Computed values

Task: estimate the r2SCAN result for a Ga atom (bonded to 5 O; 3.72 Å from the defect) at an O vacancy holding one H (charge +1; as H on metal; the missing O was bonded to 2 Ga and 1 Zn; nearest metals Ga at 1.8 Å, Zn at 2.0 Å, Ga at 2.8 Å, In at 2.9 Å and In at 3.4 Å) in glassy InGaZnO4 (remark: not checked against measurements; a learned potential made the glass; includes a lasting rearrangement of the glass; without the cell's charged background, about 0.2 eV higher per unit of positive charge; with the core hole its sign may differ).
Answer: initial-state gallium 1s core-electron binding energy minus its mean value in the film without defects 0.07 eV and initial-state Ga 1s core-level shift (CLS) from the same atom's binding energy in the pristine structure 0.02 eV